Computed values

PET-MAD-S 1.6 (machine-learned potential) run on Al6TaTi (P4/mmm), -0.5% (001) biaxial strain finished: energy relative to the unstrained cell = 0.668 meV/atom, mean in-plane stress, positive in tension = -1.402 GPa
PET-OMAD-S (machine-learned potential) run on TiSiC2 (P63mc), -1.5% biaxial strain in the (0001) plane finished: energy relative to the unstrained cell = 5.561 meV/atom, mean in-plane stress, positive in tension = -5.351 GPa
PBE+D3(BJ) run on ordered MoS1.5Te0.5 (P-6m2), +2% biaxial strain parallel to (0001), zero out-of-plane strain finished: energy relative to the unstrained cell = 10.64 meV/atom, mean in-plane stress, positive in tension = 4.643 GPa
GGA-PBE run on ordered In0.5Ga0.5AlO3 (R3), +2% biaxial strain parallel to (0001), zero out-of-plane strain finished: energy relative to the unstrained cell = 11.80 meV/atom, mean in-plane stress, positive in tension = 9.377 GPa
PET-MAD-S 1.6 (machine-learned potential) run on AsGa6P2Sb3 (P3m1), shear strain of +1.5% between the [0001] and [11-20] directions finished: energy relative to the unstrained cell = 0.561 meV/atom, shear stress = 0.494 GPa
GGA-PBEsol run on potassium hexabromostannate (P21/c), -1% (001) biaxial strain finished: energy relative to the unstrained cell = 0.284 meV/atom, mean in-plane stress, positive in tension = -0.111 GPa
SevenNet-0 (machine-learned potential) run on Fe2GaSb (P21), -1.6% (001) biaxial strain finished: energy relative to the unstrained cell = 3.215 meV/atom, mean in-plane stress, positive in tension = -2.299 GPa
PET-OMat-S (machine-learned potential) run on ordered PtNiGe0.5Si1.5 (Pm), -1.6% (010) biaxial strain finished: energy relative to the unstrained cell = 3.057 meV/atom, mean in-plane stress, positive in tension = -2.184 GPa